Calculated properties

The etch step (*O)2SiF2 + H(g) → (*O)SiHF2 + *O• (H• breaking the Si-O back bond, from the Si side; once the site has reacted with 1 HF) on α-cristobalite SiO2(101) at a surface fluorine density of 4.9 nm⁻² (cell area 1.63 nm²) was studied in r2SCAN+rVV10, where its ZPE(TS) − ZPE(adsorbed state) equals 0.11 eV, its zero-point correction to the apparent activation barrier, measured from the separated reactants equals 0.13 eV and its ZPVE correction to the adsorption energy before reaction equals 0.03 eV. The etch step (*Ge)(*Si)(*SiH)SiF + HF(g) + H2O(g) → (*Ge)(*SiH)SiF2 + *SiH + H2O(g) (HF breaking the Si-Si back bond, with H2O as the proton's relay; Ge in place of one of the site's Si neighbours) on mono-H-terminated Si(100)-(2×1) (one H bonded to each dimer atom) (cell area 1.18 nm²) was studied in r2SCAN+rVV10 (remark: the saddle covers only a later part of the step), where its ZPE(TS) − ZPE(adsorbed state) equals -0.07 eV and its zero-point correction to the apparent activation barrier, measured from the separated reactants equals 0.10 eV.